Computed values

the gas-phase protolysis SiH2I2 + CH3SH → SiHI2SCH3 + H2 by ωB97X-D3(BJ) → second-product H–H separation for the newly formed bond 0.76 Å, Mayer bond index for the second product's new H-H bond 1.00